First-principles data

| Formula | Space group | System | Method | Remark | Result |
|---|---|---|---|---|---|
| the gas-phase reaction SnMe3(CH2SiMe3) → SnMe3 + CH2SiMe3 | - | - | CCSD(T)//PBE0-D3(BJ) | - | bond-breaking enthalpy at 298 K 300.5 kJ/mol |
| orthorhombic N₂OSi₂ | Cmc2₁, No. 36 | phosphorus in an interstitial position | DFT-HSE06 | a lower state may be missing; a further charge may be stable; this method missed its lab check | q_max (stable charge states) 3 e; minimum stable charge q_min -3 e |
| non-crystalline In–Ga–Zn oxide with [In]:[Ga]:[Zn] = 3:1:1 | - | O atom (bonded to 2 In, 1 Ga and 1 Zn; 3.97 Å from the defect) at an O vacancy (charge 0; the missing O was bonded to 1 In and 2 Ga; nearest metals Ga at 1.6 Å, In at 1.7 Å, Ga at 2.4 Å, Zn at 2.6 Å and In at 3.4 Å) | LAK on r2SCAN geometries | such values missed their lab check; a learned potential made the glass; the sign means little, as η is near 1 | ¹⁷O quadrupolar coupling constant C_Q -3.18 MHz |
| Ga₂O₃ in the amorphous phase | - | Ga atom (neighbours O at 1.92, 1.92, 1.97 and 1.99 Å; nearest metal Ga at 2.95 Å; 1.7 Å from the defect) with the most spin in its sphere at an O vacancy (charge +1; the missing O was bonded to 3 Ga; nearest metals Ga at 1.7 Å, Ga at 1.9 Å, Ga at 2.0 Å, Ga at 3.1 Å and Ga at 3.4 Å) | DFT-r2SCAN | a learned potential made the glass; this form is never the stable one in HSE06 | s-projected atomic spin population (PAW sphere) 0.101 electrons; p contribution to the atom's net spin in its projector augmented-wave (PAW) sphere 0.075 electrons; d-projected spin population within the atomic PAW sphere 0.010 electrons |
| dissociation of adsorbed Co(CH₂CHCH)(CO)₃ into adsorbed Co(CO)₃ and CH₂CHCH on the Si-terminated CoSi₂(111) surface | - | - | optB88-vdW//rev-vdW-DF2 | this method puts whole depositions too far uphill | reaction energy relative to isolated adsorbed species, without coadsorbate interactions -0.57 eV |
| 1,5-cyclooctadiene adsorbed as an adlayer on Ir(211) | - | 1.82 nm² cell, cod: 1,5-cyclooctadiene | r2SCAN+rVV10//rev-vdW-DF2 | not checked against measurements; a forced packing, past saturation | ΔE_ads per adsorbate (mean, 3.8 nm^-2, negative = exothermic) -1.85 eV |
| amorphous SiO2 with 4.1 OH per nm² | - | reaction O-H* + HfI4 → O-HfI3* + HI at a full inhibitor layer of acetic acid (bound by AcOH + OH* → C2H3O2* + H2O; 3.4 per nm²), less one molecule per cell,, 1.45 nm² cell | r2SCAN+rVV10 | not checked against measurements; one patch of a glass that a learned potential made; the separated products may be too high; the slab has a lower form | E(separated products) − E(separated reactants) -0.85 eV |
| non-crystalline In–Ga–Zn oxide with [In]:[Ga]:[Zn] = 4:1:1 | - | O atom (bonded to 4 In; 3.60 Å from the defect) at an O vacancy (charge +2; the missing O was bonded to 2 In and 1 Ga; nearest metals In at 2.1 Å, In at 2.2 Å, Ga at 2.2 Å, In at 3.2 Å and In at 3.9 Å) | HSE06 on r2SCAN geometries | such values missed their lab check; a learned potential made the glass | ¹⁷O quadrupolar coupling constant C_Q -2.19 MHz |
| hexagonal La₂O₃ | P3̄m1, No. 164 | nitrogen-on-oxygen substitution neighboring a nitrogen-on-oxygen substitution, lowest formation energy configuration for each q | DFT-HSE06 | not checked against measurements | charge-state +3 relaxation volume, Fermi level pinned to the valence band edge 15.4 Å^3; relaxation volume of the defect with charge +3, electron chemical potential at the CBM 17.9 Å^3 |
| thermal ALD of TiSi2 on Si-terminated C54-TiSi2(111) from Ti(N(CH3)2)3Cp, then SiCl4, then H2 | - | doses: 10 Pa for 2 s then 100 Pa for 10 s then 100 Pa for 10 s, with 5 s purges | a mean-field microkinetic model on rev-vdW-DF2 (worse than guessing on published processes) | this model missed its lab check; the model has no sink for the precursor's carbon, so any that stays limits growth; saturation is unsure, as dense layers rebuild the surface; no growth of TiSi2, with solid TiN favoured; that may be false, as this functional puts deposition too far uphill | net GPC (Si, 100 °C) 0.00 atoms/nm²; net GPC (Ti, 100 °C) 0.00 atoms/nm²; net GPC (Si, 300 °C) 0.00 atoms/nm²; net GPC (Ti, 300 °C) 0.00 atoms/nm²; net GPC (Si, 400 °C) 0.00 atoms/nm²; net GPC (Ti, 400 °C) 0.00 atoms/nm² |
| α-Al | - | iridium on a lattice site | DFT-r2SCAN | the same calculation in PBEsol missed its lab check | principal value of the isotropic elastic dipole tensor, P (positive = expansive) -4.5 eV |
| heavily doped Si (Fd-3m) with B substituting for 0.781% of the host atoms (3.9×10²⁰ cm⁻³) | - | neutral dopants in a periodic supercell, undoped r2SCAN lattice parameters, without SOC | LAK on r2SCAN geometries | the same calculation in HSE06 missed its lab check | optical mass m_opt of the pristine host in the rigid-band approximation (RBA) at equivalent hole doping 0.360 m_e; unscreened plasma energy of the undoped host in the rigid-band approximation at the same hole concentration 1.22 eV |
| gaseous ZrBr2 | - | - | ωB97M-V//PBE0-D3(BJ) | a ground state's spin is unsure | spin-state splitting E_BS-singlet − E_triplet 8.6 kJ/mol |
| bare TiN(100) surface | - | reaction MoO2Cl2 → MoO2Cl* + Cl* at a full inhibitor layer of diethyl sulfide (bound by Et2S → C2H5S* + C2H5*; 2.2 per nm²), less one molecule per cell,, A = 1.78 nm² per cell | r2SCAN+rVV10 | not checked against measurements | reaction energy from the separated reactants to the adsorbed products -3.92 eV |
| atomic oxygen adsorbed on a freestanding buckled honeycomb monolayer of antimony | - | - | rev-vdW-DF2 | depends on the cell's size; not checked against measurements | binding energy of the free neutral atom to the sheet (positive if bound) 4.56 eV |
| SiH₃-GeH₃(aq) | - | initial state, bond at the dash not yet attacked | ωB97M-V/SMD//B3LYP-D4 | - | WBI(Si–Ge_leaving) 1.01; IAO charge on the central Si atom 0.43 e; leaving Ge atom charge (IAO) 0.23 e; HOMO level -10.049 eV; LUMO energy (may be a diffuse state) 1.314 eV |
| gas-phase dissociative ionization e⁻ + Y(OMe)3 → Y(OMe)2⁺ + OCH3 + 2 e⁻ | - | - | PBE0-D3(BJ)//ωB97X-D3(BJ) | not checked against measurements | thermochemical onset at 0 K 9.95 eV |
| (101)-oriented anatase-phase TiO₂ with HBr adsorbed on its previously bare surface at an areal density of 3.4 nm⁻² | - | surface area of 1.16 nm² per cell | r2SCAN+rVV10 | - | broken backbonds per supercell 0.0 |
| gas-phase fragmentation of the GeCl₂(CO)⁻ anion to GeCl₂⁻ and neutral CO | - | - | ωB97M-V//ωB97X-D3(BJ) | not checked against measurements | dissociation energy D_0 0.01 eV |
| cubic AlIr | Pm3̄m, No. 221 | migration of the hydrogen interstitial | PBEsol on rescaled r2SCAN geometries | not checked against measurements; the real crystal is probably full of vacancies, unlike this ideal one | 3D migration energy barrier E_m without zero-point correction 0.61 eV; 3D diffusion barrier with r2SCAN zero-point correction 0.62 eV |
| phosphorus at the (112̄1)[11̄00] symmetric tilt grain boundary in hcp ruthenium | - | replacing Ru at the most open boundary site, coverage of one solute atom per 0.84 nm² | DFT-r2SCAN | this method missed its lab check | energy change on moving the solute from a substitutional site in bulk Ru to the segregation site -1.16 eV |
| NH₂/NH₃-terminated AlN(0001), with NH₂ on 3/4 and NH₃ on 1/4 of the topmost Al atoms | - | (1-ethyl-1,4-cyclohexadiene)(ethylbenzene)ruthenium adsorbed, A = 1.00 nm² per cell | transition-state theory on HSE06-D3(BJ)//r2SCAN+rVV10 | not checked against measurements; crowded by its periodic images; the polar slab has an unscreened field | Arrhenius parameter E_a of molecular desorption at 250 °C 0.86 eV; log10(k_des/s⁻¹) for molecular desorption at 150 °C 8.0; log10(k_des/s⁻¹) for molecular desorption at 250 °C 10.0; log10(k_des/s⁻¹) for molecular desorption at 350 °C 11.3; log10(k_des/s⁻¹) for molecular desorption at 450 °C 12.2 |
| gas-phase DEA reaction PHCl₂ + e⁻ → PHCl⁻ + Cl | - | - | B2GP-PLYP-D3(BJ)//ωB97X-D3(BJ) | not checked against measurements | thermochemical onset at 0 K 1.88 eV |
| one Ru atom adsorbed on the Mo(110) slab with an applied equibiaxial tensile strain of 3% | - | - | DFT-PBEsol | the same calculation in r2SCAN+rVV10 missed its lab check on metal adatoms | atomic adsorption energy with respect to the isolated atom (negative means binding) -7.266 eV |
| gaseous SiMe3(NCO) | - | name: (isocyanato)trimethylsilane | CCSD(T)//ωB97X-D3(BJ) | not checked against measurements | ionization energy without geometry relaxation 10.47 eV; adiabatic ionisation potential (AIP) 9.78 eV |
| the gas-phase dissociative ionization e⁻ + Y(MeCp)2 → Y(MeCp)⁺ + MeCp + 2 e⁻ | - | - | ωB97M-V//ωB97X-D3(BJ) | not checked against measurements | thermochemical onset at 0 K 9.51 eV |
| wurtzite GaN with Sc on 25% of the cation sites | - | (0001) film at -2% biaxial strain, one quasi-random Ga36Sc12N48 cell | r2SCAN+rVV10 | - | cell volume normalised by the number of cation sites 23.45 Å^3; axial ratio c/a 1.650; average internal structural parameter u 0.3757; in-plane film stress, averaged over the two in-plane directions (tensile > 0) -7.2 GPa |
| H_i near the interfaces of Hf₀.₅Zr₀.₅O₂ with a SiO₂ interlayer on Si(001) | - | 4.8 Å into the amorphous Hf0.5Zr0.5O2 from interface 2, the first interface of SiO2 with Hf0.5Zr0.5O2, bonded to 1 O at charge +1, bonded to 1 Hf + 2 Zr at charge -1 | DFT-HSE06 | one site in one model; one charge is only metastable; the H stays a proton, with its electrons on the stack's own atoms; this method missed its lab check | configuration coordinate displacement ΔQ for the +1/0 transition 3.7 amu^½ Å |
| CH₃NH₂(ads) → CH₂NH₂(ads) + H(ads) on Si-terminated tetragonal MoSi₂(112) | - | - | RPBE//rev-vdW-DF2 | the barrier may be too low, as DFT didn't follow the whole path | activation barrier relative to the adsorbed reactant 1.69 eV; transition-state energy relative to the gas-phase reactant 0.96 eV |
| the sublimation 1/2 Ga2(NEt2)2(tBu)2Cl2(s) → GaC8ClH19N(g) | - | molecular crystal, space group P-1, 1 formula unit per primitive cell | r2SCAN-D4//rev-vdW-DF2 | the same calculation in rev-vdW-DF2 missed its lab check on differences between like compounds | electronic sublimation energy (no vibrational corrections) 170.4 kJ/mol; sublimation enthalpy ΔH_sub at 298 K 164.7 kJ/mol |
| the gas-phase reaction SiCl(CH3)3 + Si(OSiH3)3 → Si(CH3)3 + SiCl(OSiH3)3 | - | second reactant: a molecular model of an E′ centre, which is a threefold Si with an unpaired electron; surface modeled: silica | transition-state theory with Eckart tunneling on PBE0-D3(BJ)//ωB97X-D3(BJ) | not checked against measurements | log10 of the high-pressure-limit rate constant (cm³ molecule⁻¹ s⁻¹) at 100 °C -24.0; log10 of the high-pressure-limit rate constant (cm³ molecule⁻¹ s⁻¹) at 200 °C -22.3; log10 of the high-pressure-limit rate constant (cm³ molecule⁻¹ s⁻¹) at 300 °C -21.2; log10 of the high-pressure-limit rate constant (cm³ molecule⁻¹ s⁻¹) at 400 °C -20.4 |
| a 4-layer stack of GaS in AbbA BccB AbbA BccB stacking | - | sites lettered from the bottom, anions in capitals | r2SCAN+rVV10 | not checked against measurements | calculated band gap E_g 2.09 eV |